According to GGA-PBEsol, CdZn3S3Se [R3m] (-1% uniaxial strain along [0001]) has a wavenumber of the lowest-lying optical phonon at the Brillouin zone centre (negative if imaginary) of 59.89 1/cm, an average high-frequency dielectric constant of 6.504 and an orientationally averaged refractive index in the long-wavelength limit of 2.550.
According to PET-OMat-S (machine-learned potential), ordered In0.5Ga0.5P0.5As0.5 [R3m] has a wavenumber of the lowest-lying optical phonon at the Brillouin zone centre (negative if imaginary) of 53.54 1/cm.
At the SevenNet-0+D3(BJ) (machine-learned potential) level, γ-GaSe [R3m] (-1% biaxial strain in the (0001) plane) shows a wavenumber of the lowest-lying optical phonon at the Brillouin zone centre (negative if imaginary) of 39.39 1/cm.
According to MACE-MPA-0 (machine-learned potential), KNbSe3 [R3m] has a wavenumber of the lowest-lying optical phonon at the Brillouin zone centre (negative if imaginary) of 33.49 1/cm.
According to GGA-PBEsol, a 2D form of ordered In0.5Ga0.5Te has a wavenumber of the lowest-lying optical phonon at the Brillouin zone centre (negative if imaginary) of 35.94 1/cm.
At the PET-OMat-S+D3(BJ) (machine-learned potential) level, ordered AlAs0.25Sb0.75 [R3m] (biaxial ε∥ = +1%, (0001) plane) shows a wavenumber of the lowest-lying optical phonon at the Brillouin zone centre (negative if imaginary) of 39.39 1/cm.
At the MACE-MPA-0 (machine-learned potential) level, TlBiOSe [C2/m] shows a wavenumber of the lowest-lying optical phonon at the Brillouin zone centre (negative if imaginary) of -153.3 1/cm.
According to CHGNet 0.3.0 (machine-learned potential), CoNiSi4 [P4/mmm] (at 1.5 gigapascals) has a wavenumber of the lowest-lying optical phonon at the Brillouin zone centre (negative if imaginary) of -158.8 1/cm.
According to r²SCAN, Ga2PAs [Pmn21] (-1% biaxial strain in the (001) plane) has a wavenumber of the lowest-lying optical phonon at the Brillouin zone centre (negative if imaginary) of 77.64 1/cm, an average high-frequency dielectric constant of 10.26 and an orientationally averaged refractive index in the long-wavelength limit of 3.203.
At the PET-OMat-S (machine-learned potential) level, ordered Ni2In0.5Ga0.5Zn [Pmmm] shows a wavenumber of the lowest-lying optical phonon at the Brillouin zone centre (negative if imaginary) of 67.86 1/cm.
At the r²SCAN level, NiAl2 [P-3m1] (+0.5% biaxial strain in the (0001) plane) shows a wavenumber of the lowest-lying optical phonon at the Brillouin zone centre (negative if imaginary) of 175.9 1/cm.
According to MACE-MPA-0 (machine-learned potential), Hf2CTa [Imm2] has a wavenumber of the lowest-lying optical phonon at the Brillouin zone centre (negative if imaginary) of -108.7 1/cm.